optB86b-vdW gives PdK2Se2 (space group No. 71) a density of 4.27 g/cc and an E_hull (compound itself excluded from the hull) of -60 meV per atom.
DFT (r2SCAN) gives Ni3GdB2 (space group No. 191) a density of 8.82 g/cc, an E_hull (compound itself excluded from the hull) of 80 meV per atom, a cohesive energy E_c of 5.48 eV per atom and a density of states at the Fermi level of 0.56 per eV per atom.
r²SCAN+rVV10 predicts that PbSb2Te4 (space group No. 166) has a density of 6.87 g/cc, an E_hull (compound itself excluded from the hull) of 7 meV per atom and a cohesive energy E_c of 2.90 eV per atom.
DFT (r2SCAN) predicts that wurtzite ZnS (space group P63mc) has a density of 4.13 g/cc, an E_hull (compound itself excluded from the hull) of -597 meV per atom and a cohesive energy E_c of 3.19 eV per atom. As measured, it has a density of 4.09 g/cm³ (wurtzite 2H, X-ray density). As measured, ZnS (phase not stated) has a cohesive energy of 145.8 kcal/mol.